Calculated properties

Within DFT (r2SCAN), LiSc2Au3 [P-3m1] is found to have a formation energy of -0.76 eV/atom.
Within r2SCAN+U, LiMnB2O5 [P21/c] is found to have a formation energy of -2.45 eV/atom.